DFT results

ωB97X-D3(BJ) gives the transition structure for formation of SiF(CH3)3 and Al(CH3)2F via gas-phase ligand exchange of SiF2(CH3)2 with Al(CH3)3 (on the singlet potential energy surface) a Al-F distance (forming bond) of 1.84 Å and a Al-F Mayer bond order (forming bond) of 0.50.